Simulation summary

Crystal; Symmetry; Theory; Result
CaTi3O6; Ia-3; r²SCAN; "density 4.06 g/cm³; energy above competing phases 100 meV/atom; cohesive energy 6.52 eV/atom"
monoclinic C2 Ti1 U2; Pm; r²SCAN; "density 13.08 g/cm³; energy above competing phases 73 meV/atom; cohesive energy 6.64 eV/atom; states at Fermi level 0.90 per eV per atom"
ZrMo2O7; Pc; r2SCAN+rVV10; "density 5.58 g/cm³; energy above competing phases 34 meV/atom; cohesive energy 6.39 eV/atom; states at Fermi level 0.11 per eV per atom"
triclinic As3 S6 Sc1; P1; r2SCAN+rVV10; "density 3.11 g/cm³; energy above competing phases 37 meV/atom; states at Fermi level 0.05 per eV per atom"